First-principles data

rock-salt GaN co-doped with 4.17 at.% Be and 4.17 at.% Sn (cation basis), cell and ions relaxed to zero stress, single Ga44Be2Sn2N48 SQS cell by LDA (remark: the same calculation in r2SCAN+rVV10 missed its lab check) → total energy relative to the wurtzite structure 844.9 meV per formula unit
rock-salt AlN co-doped with 4.17 at.% B and 4.17 at.% Gd (cation basis), cell and ions relaxed to zero stress, single Al44B2Gd2N48 SQS cell by r2SCAN (remark: the same calculation in r2SCAN+rVV10 missed its lab check) → total energy relative to the wurtzite structure 413.3 meV per formula unit
rock-salt Al0.75Sc0.25N co-doped with 8.33 at.% Mg and 8.33 at.% Zr (cation basis), cell and ions relaxed to zero stress, single Al28Sc12Zr4Mg4N48 SQS cell by r2SCAN (remark: the same calculation in r2SCAN+rVV10 missed its lab check) → total energy relative to the wurtzite structure 104.9 meV per formula unit
Mg/Ta co-substituted GaN in the layered hexagonal phase, kept flat, with cation-site fractions of 4.17% and 2.08%, respectively, cell and ions relaxed to zero stress, single Ga45Mg2TaN48 SQS cell by r2SCAN (remark: not checked against measurements) → total energy relative to the wurtzite structure 438.8 meV per formula unit
Sr/Ge co-substituted GaN in the layered hexagonal phase, kept flat, with cation-site fractions of 8.33% and 8.33%, respectively, cell and ions relaxed to zero stress, single Ga40Sr4Ge4N48 SQS cell by r²SCAN+rVV10 (remark: not checked against measurements) → total energy relative to the wurtzite structure 455.1 meV per formula unit
zinc blende AlN with Li on 8.33% of the cation sites and Si on 16.7% of the cation sites, stress-free, one quasi-random Al36Si8Li4N48 cell by r²SCAN+rVV10 (remark: not checked against measurements) → total energy relative to the wurtzite structure 86.1 meV per formula unit
layered hexagonal (held flat) AlN with Be on 12.5% of the cation sites and Ge on 12.5% of the cation sites, stress-free, one quasi-random Al36Be6Ge6N48 cell by r2SCAN (remark: not checked against measurements) → total energy relative to the wurtzite structure 300.1 meV per formula unit
zinc-blende-type AlN alloyed with In and Y at cation fractions of 12.5% and 12.5%, respectively, cell and ions relaxed to zero stress, single Al36In6Y6N48 SQS cell by HSE06 on r²SCAN+rVV10 geometries (remark: not checked against measurements) → total energy relative to the wurtzite structure 62.3 meV per formula unit